Simulation summary

1. TiAs (space group P-6m2): HISS electronic density of states near the Fermi level (within about 0.2 eV) 0.142 states/eV per atom, spin polarisation near the Fermi level 62.28 %, largest atomic spin magnetic moment 0.786 Bohr magnetons